{"compound": "o-hafnium(IV) oxide", "space_group": "Pca2₁", "system": "tungsten at the hafnium position, M_tot = 2 μ_B at q = 0, M_tot = 3 μ_B at q = -1", "method": "DD-r2SCAN", "remark": "such values missed their lab check", "vertical emission energy for recombination of a conduction band electron with the defect in charge state 0 [eV]": 0.25, "optical ionization energy (vertical) for electron detrapping from charge -1 [eV]": 3.16, "vertical optical emission energy, defect to valence band, charge -1 before capture [eV]": 3.72, "E_abs for hole photoemission to the valence band from q = 0 (vertical) [eV]": 6.62}